Ag16Zn8TiSi7Se32 in I-4 | HSE | density ρ 5.30 g/cm3 | energy above the lowest-energy combination of other phases 4 meV/atom
As1 Lu1 Pt1 in P63/mmc | r²SCAN | density ρ 12.74 g/cm3 | energy above the lowest-energy combination of other phases 45 meV/atom | cohesive energy per atom 5.54 eV per atom | electronic density of states at the Fermi level N(E_F) 0.20 per eV per atom